compound  case  theory  average displacement of the anions with respect to the cations [Å]  effective charge per anion over the polarization reversal path [e]
Be and Sn co-doped wurtzite AlN (4.17% and 4.17% of cation sites, respectively)  no applied stress, one quasirandom Al44Be2Sn2N48 supercell, single-domain homogeneous reversal by way of the h-BN-type structure  r2SCAN+rVV10  1.183  -2.97
polar Pca2₁ phase of Hf0.5Zr0.5O2 with 12.5 cat.% Tm and compensating vacancies on 3.12% of O sites  all stresses relaxed to zero, one SQS model Hf14Zr14Tm4O62, homogeneous (not domain-wall) switching with polar and spacer layers swapped  r2SCAN+rVV10  0.452  -1.99